With DD-PBE0 on HSE06 geometries, we obtain for Cr(i)-Ga(Si) in diamond cubic Si (charge +1, spin 2, about Cs symmetry, nucleus: Si with 4 Si at 2.33 to 2.41 Å and 1 Cr at 2.54 Å, 2.54 Å from the atom with the most spin) (remark: the isotropic part lacks core polarization) an isotropic ²⁹Si hyperfine coupling a of 7.95 MHz and an axial ²⁹Si hyperfine coupling b (A∥ = a + 2b) of -0.81 MHz.

Calculations on Hg(Si) in 4H-SiC (4H polytype, charge -1, spin 1/2, on the hexagonal site of Si, about C1 symmetry, nucleus: Si with 4 C at 1.84 to 1.90 Å, 1.84 Å from the atom with the most spin, mean of 2 alike) with DD-PBE0 on HSE06 geometries (remark: the isotropic part lacks core polarization) yield an isotropic ²⁹Si hyperfine coupling a of 18.0 MHz and an axial ²⁹Si hyperfine coupling b (A∥ = a + 2b) of -0.16 MHz.